H$_{3}$O⁺-mediated Si–N hydrolysis in the SiN_x cluster model SiF$_{3}$-NHSiH$_{3}$ in aqueous acid, 3 further explicit waters, etchant at 1 mol/L, associative path by LC-ωPBE-D3(BJ)/SMD//B3LYP-D4 (remark: this method missed its lab check; a structure keeps a stray imaginary mode; probably too high, as the hydronium must stay beside the bond) → relative Gibbs energy of the adduct INT2 (25 °C, separated reactants as zero) 2.6 kJ mol⁻¹
Si–O bond scission in Si(OSiH$_{3}$)$_{2}$(OH)-OSiH$_{3}$, a molecular model of SiO$_{2}$, via acidic hydrolysis with H$_{3}$O⁺ in water, 3 further explicit waters, etchant at 1 mol/L, associative path by ωB97M-V/C-PCM//B3LYP-D4 (remark: this method missed its lab check; a structure keeps a stray imaginary mode; probably too high, as the hydronium must stay beside the bond) → relative Gibbs energy of the adduct INT2 (25 °C, separated reactants as zero) 83.8 kJ mol⁻¹